Computed values

| Compound | Symmetry | System | Theory | Remark | Result |
|---|---|---|---|---|---|
| ZnGeN2 | I-42d | - | TASK | - | calculated energy difference ΔEg between the smallest direct and fundamental band gaps in TASK 0.00 eV |
| NaIrSe2 | No. 194 | - | r2SCAN+rVV10 | - | E_form -0.7 eV per atom |
| V3ON | R-3 | (10-17) surface | r²SCAN | - | work function 3.8 eV |
| ZnBe2Te3 | No. 156 | temperature: 300 | Boltzmann equation in r2SCAN+rVV10 | - | r²SCAN+rVV10 κl,avg at T = 300 K 23.3 W/(m K); lattice thermal conductivity along the least conductive direction at 300 K (BTE, r2SCAN) 17.36 W/(m K); κL,max/κL,min at 300 K (r2SCAN, BTE) 1.51; r2SCAN Boltzmann-equation mean phonon linewidth relative to frequency at 300 K 0.53 %; r2SCAN BTE coherent share of κ_lat at 300 K 0.33 % |
| CaLaCo2H6 | Fm-3m | - | r²SCAN | - | ρ_calc 5.38 g cm⁻³; formation energy ΔEcp relative to the most competing phases 90 meV atom⁻¹; cohesive energy 3.39 eV per atom; density of states at the Fermi energy 0.32 per eV per atom |
| LiCaPO4 | P31c | - | PBEsol, for one domain at 0 K | - | absolute c-axis piezoelectric strain coefficient d33 0.1 pC/N |
| Ti2Co2SnTe | No. 122 | - | HSE | - | calculated minimum direct energy gap 1.35 eV |
| Ra2SiO4 | Pnma | - | r²SCAN | - | magnetic moment per atom 0.0 μB/atom |
| SrErAl3SiO3N4 | No. 186 | - | r²SCAN | - | E_form -2.3 eV per atom |
| AcZn2 | No. 194 | - | r²SCAN | - | E_form -0.3 eV per atom |
| strontium stannate (SrSnO3) | No. 63 | (130) surface plane | r²SCAN | - | surface energy σ 0.9 J m-2 |
| ordered Ga0.2Al0.8P | No. 8 | - | HSE | - | E_form -0.7 eV per atom |
| HgGeF6 | No. 148 | - | DD-r2SCANH with spin-orbit coupling | - | excess of the smallest direct bandgap over the fundamental bandgap at the DD-r2SCANH level 0.00 eV |
| AlSbAs2 | Pnma | - | r2SCAN+rVV10 | - | magnetic moment per atom 0.0 μB/atom |
| InSi2P | No. 11 | - | r2SCAN+rVV10 | - | static dielectric constant κ 13 |
| CaIn4Se7 | No. 5 | (11-1) surface plane | r²SCAN | perhaps lowered by a distortion | surface energy σ 0.4 J m-2 |